Simulation summary

| formula | symmetry | case | theory | remark | result |
|---|---|---|---|---|---|
| Li3Si | Pm-3m | - | revPBE | - | density of states within about 0.2 eV of the Fermi level 0.518 states/eV per atom; mean Fermi velocity 6.459 10⁵ m/s |
| columbium carbide (NbC) | Pm-3m | - | r²SCAN | - | density of states within about 0.2 eV of the Fermi level 1.010 states/eV per atom |
| Ta2VN3 | P-6 | - | r²SCAN | doubtful | density of states within about 0.2 eV of the Fermi level 0.168 states/eV per atom |
| Al₂TaZr | P4/mmm | - | DFT-LDA | - | density of states within about 0.2 eV of the Fermi level 0.542 states/eV per atom |
| Al₂LaGe₂ | P-3m1 | uniaxially strained by +2% along [0001], zero transverse strain | GGA-PBEsol | - | density of states within about 0.2 eV of the Fermi level 0.378 states/eV per atom; Drude plasma energy (mean over directions) 4.324 eV; Drude plasma energy (in the basal plane) 5.069 eV; Drude plasma energy (along c) 2.168 eV; resistivity times mean free path, ρλ (mean over directions) 17.88 10⁻¹⁶ Ω m²; resistivity times mean free path, ρλ (in the basal plane) 13.33 10⁻¹⁶ Ω m² |
| CuAl | P4/nmm | - | GGA-PBE | - | density of states within about 0.2 eV of the Fermi level 0.248 states/eV per atom; mean Fermi velocity 9.024 10⁵ m/s |
| iridium(IV) oxide (IrO₂) | P4₂/mnm | (001)-plane biaxial strain: +1.6% | GGA-PBEsol | - | density of states within about 0.2 eV of the Fermi level 0.491 states/eV per atom; Drude plasma energy (mean over directions) 3.849 eV; Drude plasma energy (in the basal plane) 4.171 eV; Drude plasma energy (along c) 3.107 eV; resistivity times mean free path, ρλ (mean over directions) 12.11 10⁻¹⁶ Ω m²; resistivity times mean free path, ρλ (in the basal plane) 10.75 10⁻¹⁶ Ω m² |
| Heusler HfCu2Al | Fm-3m | - | r²SCAN | - | density of states within about 0.2 eV of the Fermi level 0.277 states/eV per atom; mean Fermi velocity 8.276 10⁵ m/s |